Calculated properties

NbP (R3m), on the lattice of ZrP; r2SCAN; density of states N(E) averaged over approximately E_F ± 0.2 eV 0.957 states/eV per atom; average v_F 3.504 10⁵ m/s; ħω_p (directional average) 4.436 eV; Drude plasma frequency for light polarized in the basal plane 4.209 eV; intraband plasma energy for polarisation parallel to the c axis 4.859 eV; direction-averaged ρλ 9.742 10⁻¹⁶ Ω m²
Sc2Al (I4/mmm); PBEsol; density of states N(E) averaged over approximately E_F ± 0.2 eV 0.960 states/eV per atom; average v_F 2.541 10⁵ m/s; ħω_p (directional average) 3.150 eV; Drude plasma frequency for light polarized in the basal plane 3.398 eV; intraband plasma energy for polarisation parallel to the c axis 2.584 eV; direction-averaged ρλ 15.62 10⁻¹⁶ Ω m²
SrYGa (P4/nmm); PBEsol; density of states N(E) averaged over approximately E_F ± 0.2 eV 0.619 states/eV per atom; Voigt–Reuss–Hill shear modulus 17.18 GPa; Hill-averaged Young's modulus 44.08 GPa; elastic stiffness constant C11 60.22 GPa; elastic stiffness constant C12 6.78 GPa; elastic stiffness constant C13 29.50 GPa
TaIr2Cu (I4/mmm); TM; density of states N(E) averaged over approximately E_F ± 0.2 eV 0.516 states/eV per atom; average v_F 5.350 10⁵ m/s
Sc2N (P-3m1); PBEsol; density of states N(E) averaged over approximately E_F ± 0.2 eV 0.954 states/eV per atom; average v_F 2.454 10⁵ m/s; Voigt–Reuss–Hill shear modulus 31.04 GPa; Hill-averaged Young's modulus 84.49 GPa; elastic stiffness constant C11 236.2 GPa; elastic stiffness constant C12 64.89 GPa
RuPt (Pmma); r2SCAN+rVV10; density of states N(E) averaged over approximately E_F ± 0.2 eV 1.501 states/eV per atom; average v_F 3.165 10⁵ m/s
ZnPd2Al4 (Cmmm); WC; density of states N(E) averaged over approximately E_F ± 0.2 eV 0.216 states/eV per atom
Y4FeRuNi2 (I4/mmm), -2.25% biaxial strain in the (110) plane; HSE06; density of states N(E) averaged over approximately E_F ± 0.2 eV 0.284 states/eV per atom; total energy per atom referenced to zero strain 11.99 meV atom⁻¹; mean in-plane stress σ_∥ (positive = tensile) -4.777 GPa
Eu2Pd4AsP3 (Amm2); PBEsol; density of states N(E) averaged over approximately E_F ± 0.2 eV 1.016 states/eV per atom; spin polarisation near the Fermi level 66.17 %; maximum atom-resolved spin moment 6.670 μ_B
ScAgGa (P-6m2), uniaxial [1-100] strain of +1.5%, laterally clamped; mBEEF; density of states N(E) averaged over approximately E_F ± 0.2 eV 0.673 states/eV per atom; average v_F 4.525 10⁵ m/s; total energy per atom referenced to zero strain 2.873 meV atom⁻¹; applied uniaxial stress (σ > 0 for tension) 3.074 GPa
CoAu2CuSn2 (Immm), uniaxially strained by -0.75% along [100]; TASK (remark: not the ground state; doubtful: the run may have ended in a false, metastable or unconverged electronic or spin state); density of states N(E) averaged over approximately E_F ± 0.2 eV 0.564 states/eV per atom; spin polarisation near the Fermi level -54.56 %; maximum atom-resolved spin moment 1.707 μ_B
La2AgSn (Fm-3m); r2SCAN-L; density of states N(E) averaged over approximately E_F ± 0.2 eV 1.018 states/eV per atom; average v_F 2.111 10⁵ m/s
V4W (R-3m); LDA; density of states N(E) averaged over approximately E_F ± 0.2 eV 1.428 states/eV per atom
Mn2P (dimanganese phosphide) (P4/nmm); PBEsol (remark: not the ground state); density of states N(E) averaged over approximately E_F ± 0.2 eV 0.952 states/eV per atom; spin polarisation near the Fermi level 18.08 %; Voigt–Reuss–Hill shear modulus 85.00 GPa; Hill-averaged Young's modulus 220.1 GPa; elastic stiffness constant C11 245.4 GPa; elastic stiffness constant C12 187.5 GPa
Hf3VN4 (Pmm2); HSE06; density of states N(E) averaged over approximately E_F ± 0.2 eV 0.343 states/eV per atom
Zr2InN (R-3m), on the lattice of Ti2InN; PBEsol; density of states N(E) averaged over approximately E_F ± 0.2 eV 0.305 states/eV per atom; average v_F 4.804 10⁵ m/s; ħω_p (directional average) 4.083 eV; Drude plasma frequency for light polarized in the basal plane 4.148 eV; intraband plasma energy for polarisation parallel to the c axis 3.950 eV; direction-averaged ρλ 17.59 10⁻¹⁶ Ω m²